Crystal	Functional	Remark	Result
volume diffusion of chlorine in rhodium	r2SCAN	this method missed its lab check	sum of migration energy and any defect formation energy 2.73 eV
Ge diffusion along the (10-11)[1-210] symmetric tilt grain boundary in hcp Ru	r2SCAN	this method missed its lab check	Q ∥ [1$\bar{2}$10] (incl. any defect formation) 3.75 eV; Q ∥ [10$\bar{1}$$\bar{2}$] (incl. any defect formation) 4.45 eV; activation energy in the easiest direction minus the bulk value -0.70 eV; ΔQ + E$_{seg}$ for the direction of lowest activation energy, with ΔQ = Q$_{gb}$ − Q$_{bulk}$ -1.41 eV
volume diffusion of tin in iridium	r2SCAN	this method missed its lab check	sum of migration energy and any defect formation energy 3.88 eV
Zn diffusion along the Σ3 (112)[1-10] symmetric tilt grain boundary in bcc Mo	PBEsol	the same calculation in r2SCAN missed its lab check	Q ∥ [1$\bar{1}$0] (incl. any defect formation) 3.98 eV; Q ∥ [11$\bar{1}$] (incl. any defect formation) 3.79 eV; activation energy in the easiest direction minus the bulk value -0.39 eV; ΔQ + E$_{seg}$ for the direction of lowest activation energy, with ΔQ = Q$_{gb}$ − Q$_{bulk}$ -0.55 eV